Simulation summary

Task: estimate the HSE06-D3(BJ)//r2SCAN+rVV10 result for the reaction O-H* + Ru(EtCp)(dmpd) → O-Ru(EtCp)* + Hdmpd (first ligand exchange; dmpd = 2,4-dimethylpentadienyl) on α-cristobalite SiO2(101) with 4.9 single silanols per nm² (1.63 nm² cell) (remark: not checked against measurements).
Answer: adsorption energy before reaction (negative if bound) -1.08 eV, reaction energy (from the separated reactants to the separated products) 1.37 eV, reaction energy (from the separated reactants to the separated products, at the best site found) 0.96 eV, reaction energy (from the separated reactants to the adsorbed products, before desorption) -0.45 eV and desorption energy of the gaseous product 1.82 eV

Q: What does rev-vdW-DF2//r2SCAN+rVV10 give for the reaction SiH4(g) + H* → SiH3* + H2(g) (exchange with a surface group; the molecule's Si atom gives one of its own H atoms to the leaving group, and takes the surface's) at a surface Si atom on H/Si(110) (1.25 nm² cell) (remark: not checked against measurements)?
A: The adsorption energy before reaction (negative if bound) is -0.15 eV, the reaction energy (from the separated reactants to the separated products) is -0.11 eV, the reaction energy (from the separated reactants to the adsorbed products, before desorption) is -0.13 eV and the desorption energy of the gaseous product is 0.02 eV.

Task: estimate the HSE06-D3(BJ)//r2SCAN+rVV10 with a ωB97M-V cluster correction result for the etch step (*Ge)2(*SiH)GeH + Cl2(g) → (*Ge)2GeHCl + *SiHCl (Cl2 breaking the Ge-Si dimer bond) on Si₀.₅Ge₀.₅(100) 2×1 with a single H bonded to each dimer atom (1.22 nm² cell) (remark: not checked against measurements; one random arrangement of the alloy).
Answer: adsorption energy before reaction (negative if bound) -0.15 eV and reaction energy (from the separated reactants to the product) -3.36 eV

Q: What does rev-vdW-DF2//r2SCAN+rVV10 give for the reaction SiH4(g) → SiH3* + H* (dissociative adsorption) at two neighbouring top atoms (bare C and bare C) on otherwise H-covered (0001̄) surface of 4H-SiC (0.98 nm² cell) (remark: not checked against measurements)?
A: The adsorption energy before reaction (negative if bound) is -0.26 eV and the reaction energy (from the separated reactants to the product) is -4.37 eV.

Task: estimate the RPBE//r2SCAN+rVV10 result for the reaction Ga(CH3)3(g) + H* → Ga(CH3)2* + CH4(g) (exchange with a surface group; the molecule's C atom bonds to the surface group's H atom, and the rest of the molecule stays on the surface) at a surface P atom on In₀.₅Ga₀.₅P(001)-(2×2), H-covered (one H on each dimer, 1.28 nm² cell) (remark: not checked against measurements; one random arrangement of the alloy).
Answer: adsorption energy before reaction (negative if bound) 0.06 eV, reaction energy (from the separated reactants to the separated products) -0.57 eV, reaction energy (from the separated reactants to the adsorbed products, before desorption) -0.42 eV and desorption energy of the gaseous product -0.15 eV

Task: estimate the r2SCAN+rVV10 result for the reaction SiHCl3(g) → SiHCl2* + Cl* (dissociative adsorption; the two halves go to the two atoms of one dimer) at whichever two nearby dimer atoms give the lowest path (bare Ge and bare Ge) on clean Ge(001)-2×1, strained by −1.5% in its plane (2.48 nm² cell) (remark: not checked against measurements).
Answer: adsorption energy before reaction (negative if bound) -0.40 eV and reaction energy (from the separated reactants to the product) -1.61 eV

Q: What does HSE06-D3(BJ)//r2SCAN+rVV10 give for the reaction O-H* + BCl3 → O-BCl2* + HCl (first ligand exchange) on hydroxylated α-Al2O3(0001), with 15.3 bridging OH per nm² (1.37 nm² cell) (remark: not checked against measurements)?
A: The adsorption energy before reaction (negative if bound) is -1.65 eV.

Q: What does rev-vdW-DF2//r2SCAN+rVV10 give for the ligand transfer F* + Zn(CH3)2 → CH3* + ZnF(CH3), which hands CH3 to a top Hf atom (originally bonded to 5 F and 1 O) on amorphous HfO₂ with 6.7 F/nm² (1.19 nm² cell) (remark: not checked against measurements; one patch of a glass that a learned potential made; the surface is metastable, as it has a lower form)?
A: The adsorption energy before reaction (negative if bound) is -0.64 eV, the reaction energy (from the separated reactants to the separated products) is 1.14 eV, the reaction energy (from the separated reactants to the adsorbed products, before desorption) is 0.31 eV and the desorption energy of the gaseous product is 0.82 eV.

Q: What does rev-vdW-DF2//r2SCAN+rVV10 give for the reaction N-SiH(NMe2)2* + NH2 → N-Si(NMe2)2* + NH3 (hydrogen abstraction by a radical; following N-H* + SiH(NMe2)3 → N-SiH(NMe2)2* + HNMe2; the grafted Si is bonded to one NH of the surface) on (0001) surface of β-Si₃N₄ covered with NH₂ (6.0 nm⁻²) and NH (6.0 nm⁻²) (1.50 nm² cell) (remark: not checked against measurements; no other adsorption site was searched)?
A: The adsorption energy before reaction (negative if bound) is -0.34 eV.